Simulation summary

crystal & space group & theory & result \\
\hline
MgHfSe3 & R-3 & r2SCAN+rVV10 & mass per unit volume 6.17 g/cm3; E$_{compound}$ − E$_{competing}$ phases 56 meV atom⁻¹; energy of cohesion 4.78 eV/atom \\
orthorhombic Ga$_2$SiO$_4$(110) slab & Pna2$_1$ & r²SCAN & ionization potential (IP) 6.00 eV \\